Calculated properties

Sb$_2$Se$_2$Te (R$\bar{3}$m), freestanding sheet, 1 layer
functional: r2SCAN+D4
cleavage energy: 0.27 J/m2

4H-GaSe, freestanding sheet, 1 layer
functional: SevenNet-l3i5+D3(BJ) (machine-learned potential)
cleavage energy: 0.31 J/m2

monoclinic GeP, freestanding sheet, 2 layers
functional: rev-vdW-DF2
cleavage energy: 0.43 J/m2

3R-TaS2 (R3m), sheet, 3 layers
functional: PBE+D3(BJ)
cleavage energy: 0.57 J/m2

1T-PtSe2 (P-3m1), sheet, 4 layers
functional: PBE+D3(BJ)
cleavage energy: 0.72 J/m2

Al$_2$ZnS$_4$ (R3m), freestanding sheet, 2 layers
functional: revPBE+D3(BJ)
cleavage energy: 1.22 J/m2

Bi$_2$SSe$_2$ (R$\bar{3}$m), freestanding sheet, 2 layers
functional: MACE-MPA-0+D3(BJ) (machine-learned potential)
cleavage energy: 0.37 J/m2

hexagonal graphite (C), freestanding sheet, 3 layers
functional: rev-vdW-DF2
cleavage energy: 0.38 J/m2